First-principles data

Crystal & Symmetry & Case & Functional & Work function [eV] \\
\hline
Fe4CoGe2 & R-3m & (11-20) surface & DFT (r2SCAN) & 4.59 \\